r2SCAN+D3(BJ) gives an atomically thin sheet of As₂Te₃ (C2/m) (1 layer) an ionization potential of 4.87 eV.
Measurements on PbTe (Fm-3m) find an ionisation energy of 5 eV (photoemission threshold). PBEsol predicts that the (001) facet of rock-salt PbTe (Fm-3m) (9.7 Å film) has an ionization potential of 4.52 eV.